formula; space group; case; method; remark; result
fluorinated monoclinic HfO2(-111) with a surface F density of 18.3 × 10¹⁴ cm⁻²; -; F atom (bonded to B, and to Hf of the surface) of intact adsorbed BF3, θ = 0.76 nm⁻²; HSE06 ΔSCF on r2SCAN+rVV10 geometries; "its lab check passed, but had no case like this; the surface is metastable, as it has a lower form; a bond of the surface opens"; F 1s binding energy (referenced to the vacuum level of the adsorbate-free surface, calibrated to one measured line) 693.40 eV
H at an interstitial site in low-density amorphous InGaZnO4, ρ = 5.24 g cm⁻³; -; -; HSE06 + transition-state theory with r2SCAN prefactors; "a learned potential made the glass; the activation energy is too high, to judge by measurements"; σ(Ea) of the defect diffusivity across samples, q = +1, T = 100–400 °C 0.17 eV
wurtzite GaN; P63mc; Fe on Ga's site next to S on N's site, charge 0, Cs symmetry, atom: the defect's S, with 3 Ga and 1 Fe as neighbours; r2SCAN; -; "ωE (stiffest axis, all other atoms clamped) 384 cm^-1; Einstein wavenumber along the intermediate principal axis (all other atoms fixed) 376 cm^-1; Einstein wavenumber along the softest principal axis (all other atoms fixed) 362 cm^-1"
amorphous Ga2O3; -; "O atom (bonded to 3 Ga; 2.87 Å from the defect) at an O vacancy (charge +2; the missing O was bonded to 3 Ga; nearest metals Ga at 1.7 Å, Ga at 2.1 Å, Ga at 2.8 Å, Ga at 3.1 Å and Ga at 3.6 Å)"; r2SCAN; "not checked against measurements; a learned potential made the glass; includes a lasting rearrangement of the glass; without the cell's charged background, about 0.2 eV higher per unit of positive charge; with the core hole its sign may differ"; "ΔEB(O 1s, initial state) with respect to the pristine-film O average 0.63 eV; initial-state O 1s core-level shift (CLS) from the same atom's binding energy in the pristine structure 0.45 eV"
AlH3(N(CH3)3) on Pt(111); -; -; rev-vdW-DF2; this method missed its lab check; "chemisorption or physisorption energy (negative if bound) -0.49 eV; formation energy relative to Al(s), CH4(g), NH3(g) and H2(g) 2.12 eV"
bare Al(111); -; "band of the skeletal bend at C bonded to Mo and O (mixed with the skeletal bend at Mo bonded to three Al and five C; the 3rd highest in wavenumber of 4 such; 2 modes per cell) at the reacting site after the step Mo(CO)6 → Mo(CO)5* + CO*, 1.1 nm² cell"; PBEsol; "not checked against measurements; the product may have lower forms"; IIR per cell (E ⊥ surface) 0.0 km/mol
clean (110) surface of InP; -; "surface In atom (bonded to 3 P, and to N of the adsorbate; 0.5 Å below the adsorbate-free surface's top heavy atom) beside intact adsorbed NH3, θ = 0.68 nm⁻²"; r2SCAN ΔSCF on r2SCAN+rVV10 geometries; "its lab check passed, but had no case like this; its calibration, in a metal, may not carry over"; In 3d5/2 binding energy (referenced to the vacuum level of the adsorbate-free surface, calibrated to one measured line) 449.25 eV
SiH2Cl2* → SiHCl2* + H* on Ni/Si-terminated NiSi(111) with 0.6 iPr-dad per nm²; -; 1.54 nm² cell, iPr-dad: 1,4-diisopropyl-1,4-diazabutadiene; RPBE//rev-vdW-DF2; -; "reverse activation energy relative to the separately adsorbed products 1.61 eV; Ea,app (from the gas-phase reactant) 0.61 eV"
Al substituting for Ru at the coincidence interface of RuAl(110) with Si-terminated 3C-SiC(111); -; 1 antisite/1.64 nm², 13:20 surface-cell match, twist angle 16.1°, strain in SiC of 0.8% and -1.3%; RPBE; "the same calculation in r2SCAN missed its lab check; an idealized interface, with no sites tried inside the SiC; includes a transfer of charge that parted faces wouldn't have"; change in work of separation per antisite atom from the Rice–Wang model, antisite on the SiC fracture surface, negative for embrittlement -0.33 eV
amorphous oxide of In and Zn in the atomic ratio 1:2; -; "In atom (bonded to 5 O; 3.40 Å from the defect) at an O vacancy (charge +2; the missing O was bonded to 2 In and 2 Zn; nearest metals Zn at 2.1 Å, Zn at 2.3 Å, In at 2.4 Å, In at 2.4 Å and Zn at 2.8 Å)"; r2SCAN; "such values missed their lab check, which had only other elements; a learned potential made the glass; includes a lasting rearrangement of the glass"; "¹¹⁵In quadrupole coupling C_Q (eQV_zz/h) 139 MHz; EFG asymmetry parameter η 0.83"
V adatom on Ru(0001); -; -; transition-state theory on r2SCAN+rVV10; "this method missed its lab check on barriers; the program warned about an electronic state"; "hop frequency per pathway in the easiest direction at 25 °C 62000 s⁻¹; hop frequency per pathway in the easiest direction at 100 °C 2.4e+06 s⁻¹; hop frequency per pathway in the easiest direction at 250 °C 1.6e+08 s⁻¹; hop frequency per pathway in the easiest direction at 400 °C 1.6e+09 s⁻¹"
aqueous cleavage of the Si-O bond of Si(OH)3-OAs(OH)2 (a cluster model of arsenic-doped oxide) by H3PO4 with H3O⁺; -; 3 additional explicit water molecules, 1 M preassociated etchant, alternative associative pathway, not the lowest path found; ωB97M-V/C-PCM//B3LYP-D4; "this method missed its lab check; a structure keeps a stray imaginary mode"; Gibbs free energy barrier at 25 °C (largest rise from the reactants or any preceding minimum) 76.7 kJ/mol
(111) surface of silicon with every outermost atom terminated by a single hydrogen atom; -; etch step (*Si)SiBr3 + H(g) → *Si• + SiHBr3(g) (H• breaking the last Si-Si back bond), 1.15 nm² supercell; r2SCAN+rVV10; not checked against measurements; "reaction energy ΔEr (free reactants → free products) -0.84 eV; reaction energy ΔEr (free reactants to adsorbed products, desorption excluded) -1.16 eV; energy required to desorb the volatile reaction product 0.32 eV"
hexagonal Ti2AlN; P6_3/mmc; Fe(Ti) defect; optB86b-vdW on r2SCAN geometries; not checked against measurements; heat of solution of iron (references: bulk Fe and bulk Ti) 2.40 eV
zinc blende Zn0.67Mg0.33O with Al on 12.5% of the cation sites and compensating vacancies on 6.25% of the cation sites; -; stress-free, one quasi-random Zn23Mg16Al6O48 cell; PBEsol; not checked against measurements; unit-cell edge length a 4.526 angstrom
Ge(100)-(2×1), with one OH and one H on each dimer, and every OH on the same side of the row; -; band of the O-H stretch of weakly hydrogen-bonded OH bonded to Ge (one mode per cell) at the reacting site after the step O-H* + HfCl4 → O-HfCl3* + HCl, 1.3 nm² cell; PBEsol; "not checked against measurements; the product may have lower forms"; IIR per cell (E ⊥ surface) 4.9 km/mol